Calculated properties

Q: What does DFT (LDA) give for orthorhombic InCuO [Aem2] (-1.5% strain applied along the [100] axis)?
A: The density of states within about 0.4 eV of the Fermi level is 0.183 states/eV per atom.

Q: What does DFT (LDA) give for monoclinic Ga8Te2Se3S3 [Cm]?
A: The hole mass (harmonic mean over directions) is 0.312 m_e.